Computed values

formula  symmetry  method  atomic volume [Å³/atom]
Rb2Na2SiO4  Pbca  r²SCAN  16
CaMgPd2Al2  P-3m1  r²SCAN  19
C7H14F3O3STe2  P-1  r²SCAN+rVV10  11
BiSnSe  Cm  r²SCAN+rVV10  30